Calculated properties

Q: What does PBEsol + Landauer transport give for the Pd3Si-terminated Fe2P-type Pd2Si(0001) / 7.4 F atoms per nm² / Pd3Si2-terminated Fe2P-type Pd2Si(0001) junction (listed from the bottom up, close-packed rows parallel, the two leads twinned) (remark: the same calculation in r2SCAN missed its lab check on sharp joins of pure metals; an idealized interface; may not be converged; a lower structure may exist)?
A: The Sharvin-corrected specific resistance is 2.96 fΩ m², the mean electron reflection probability is 58.3 % and the Landauer conductance per unit area is 0.1972 ×10¹⁵ S/m².